{"compound": "4-atom aluminum cluster supported on hydroxylated α-Al2O3(0001) bearing 15.3 bridging OH per square nanometre", "system": "most stable cluster geometry obtained, surface reaction not included", "method": "PBEsol", "remark": "the same calculation in r2SCAN+rVV10 missed its lab check; may include a change of the surface itself; a cluster changed between flat and heaped in this method; the flat form isn't level", "average adatom–adatom binding energy per atom of the cluster, isolated-adatom reference (positive = attractive) [eV]": 1.02, "excess energy per atom relative to the bulk metal [eV]": 1.47, "cluster binding energy per atom with respect to atoms in vacuum (> 0 if bound) [eV]": 2.34, "fragmentation energy into adsorbed clusters of 2 and 2 atoms [eV]": 2.80}
{"compound": "Ir_5 cluster on a 1T-PtSe2 monolayer", "system": "most stable cluster geometry obtained, surface reaction not included", "method": "rev-vdW-DF2", "remark": "the same calculation in r2SCAN+rVV10 missed its lab check; rests on an intact structure that is metastable against reacting with the surface", "average adatom–adatom binding energy per atom of the cluster, isolated-adatom reference (positive = attractive) [eV]": 1.79, "binding energy of one atom to the rest of the adsorbed cluster, relative to an isolated adatom (positive if bound) [eV]": 2.50, "excess energy per atom relative to the bulk metal [eV]": 2.61, "cluster binding energy per atom with respect to atoms in vacuum (> 0 if bound) [eV]": 5.10}